Simulation summary

Compound, Space group, System, Method, Remark, Surface energy γ [J m⁻²]
MoPd7, I4/mmm, (114) surface, r2SCAN, -, 1.65
LaB2C2, P4/mbm, (101) surface, r2SCAN, -, 1.70
SnHgRb₂Te₄(211) slab, I-42m, -, r²SCAN+rVV10, -, 0.35
cesium tungstate(102) slab, Pnma, -, r²SCAN+rVV10, -, 0.32
AlMn₆LuGe₅(10-10) slab, P-6m2, -, r2SCAN, -, 1.33
Cd2SeS, R3m, (01-15) surface, r2SCAN, may be polar, 0.57
BiNaSe₂(10-17) slab, R-3m, -, r²SCAN+rVV10, -, 0.47
TiVW2, Immm, (013) surface, r2SCAN, -, 2.97